1. Cd2S5SeZn4 in Cm, no. 8: DFT (r2SCAN) calculated maximum gap around the Fermi energy 1.747 eV, calculated electronic gap between occupied and empty levels 1.747 eV